Simulation summary

At the HSE06 level, the (110) surface of Rb2RhCo2S4 [Fmmm] (4.9 Å film) shows an E_vac − E_VBM of 3.43 eV. At the WC level, a thin (10-10)-oriented layer of Zn2Cd3MgS6 (t_film ≈ 12 Å, surface ∥ parent {11-20}_hex) shows an E_vac − E_VBM of 6.17 eV. According to r²SCAN, a thin (010)-oriented layer of Pb2CaTe3 (about 10 Å thick, with barium in place of the outermost calcium) has an E_vac − E_VBM of 4.15 eV. At the MS1 level, the (11-20) surface of ZrCaO3 [R3c, No. 161] (8.4 Å slab) shows an E_vac − E_VBM of 5.98 eV. At the r2SCAN+D4 level, the (11-20) surface of Al2Ga2P3As [P3m1, No. 156] (7.8 Å slab) shows an E_vac − E_VBM of 5.84 eV. At the PBEsol+D3 level, the (110) surface of BeH2 [I-42d, No. 122] (5.6 Å slab) shows an E_vac − E_VBM of 7.21 eV. At the r²SCAN level, the (11-20) surface of Mg2Zn3Se2Te3 [R3m] (4.3 Å film) shows an E_vac − E_VBM of 5.70 eV. At the PBEsol level, the (10-11) surface of ZrMgO3 [R-3, No. 148] (8.8 Å slab) shows an E_vac − E_VBM of 6.31 eV. According to PBEsol, the (010) surface of MnCa5P4 [Cm, No. 8] (6.1 Å slab) (remark: not the ground state) has an E_vac − E_VBM of 3.28 eV. According to HSE06+D3, a free-standing 2D crystal of SnHf2SSe5 [Cm, No. 8] (thickness 1 layer) has an E_vac − E_VBM of 6.48 eV. At the r²SCAN level, the (010) surface of AlIn2BSb4 [Cm, No. 8] (10.7 Å slab) shows an E_vac − E_VBM of 4.76 eV. At the HSE06 level, substitutional P on the S site (site 2 of 6) in a sheet of MoW4S6Te4 (site fraction 1/18) (remark: doubtful) shows an E_vac − E_VBM of 5.18 eV. According to PBEsol, the (110) surface of In2TeS [Pmn2_1, No. 31] (12.5 Å slab) has an E_vac − E_VBM of 5.10 eV. At the r2SCAN+D3(BJ) level, the (010) surface of CaSr5O6 [C2/m, No. 12] (10.8 Å slab) shows an E_vac − E_VBM of 3.14 eV. According to PBEsol, the (11-20) surface of GaInO2 [R-3m, No. 166] (6.0 Å slab) has an E_vac − E_VBM of 4.50 eV. At the HSE06 level, the (100) surface of Cd5S4Te [I-4m2, No. 119] (8.5 Å slab) shows an E_vac − E_VBM of 5.72 eV. According to HSE06, the (11-20) surface of Bi2CuCs5 [R-3m, No. 166] (9.7 Å slab) has an E_vac − E_VBM of 2.34 eV. At the HSE06+D3(BJ) level, a free-standing 2D crystal of TiHfSe4 [C2/m, No. 12] (2 ML) shows an E_vac − E_VBM of 5.76 eV. At the r²SCAN level, the (100) surface of Li2CsSb [Pmmn, No. 59] (14.3 Å slab) shows an E_vac − E_VBM of 3.46 eV. According to HSE06, a (100) film of Rb2MgHF3 (about 10 Å thick ({100} on the underlying tetragonal axes), with K for the outermost Rb) has an E_vac − E_VBM of 5.61 eV. At the HISS level, the (11-20) surface of In4P3As [P3m1] (8.4 Å film) shows an E_vac − E_VBM of 5.97 eV. According to HISS, the (110) surface of NiK2O2 [I4/mmm, No. 139] (5.5 Å slab) has an E_vac − E_VBM of 5.76 eV. According to r²SCAN, the (010) surface of CdCu2SiSe3Te [Cm, No. 8] (4.1 Å slab) has an E_vac − E_VBM of 5.59 eV. At the HSE12 level, a thin (11-20)-oriented layer of Cu2MgSe2 (thickness: approx. 8 Å, indexing: ordered cell, substitution: S for outermost Se) shows an E_vac − E_VBM of 5.62 eV.